Formula	System	Theory	Remark	Result
SiO<sub>2</sub>/Si<sub>0.5</sub>Ge<sub>0.5</sub>(001) with the substrate at its relaxed lattice constant	Ge dangling bond (backed by two Si and one Ge) (charge 0; spin moment 1 μB; 0.5 Å into the Si0.5Ge0.5 from the interface; nearest its centre are Ge at 0.0 Å, Si at 2.4 Å and Si at 2.4 Å) in a stack	PBEsol on HSE06 geometries	atoms' shifts narrowly missed their lab check; one small model of the interface; the alloy is an ordered stand-in	defect-induced O 1s BE shift in the initial-state approximation (one atom, 4.1 Å from the defect center) -0.03 eV; defect-induced Ge 2p BE shift in the initial-state approximation (one atom, 4.2 Å from the defect center) 0.00 eV
a parallel bilayer of H-MoTe2 in AbA AbA stacking	at -4% biaxial strain, sites lettered from the bottom, anions in capitals	HSE06-D3(BJ) on r²SCAN+rVV10 geometries	not checked against measurements; sensitive to the layer spacing, which this method didn't relax	energy relative to AbA BcB stacking 158.68 meV per unit cell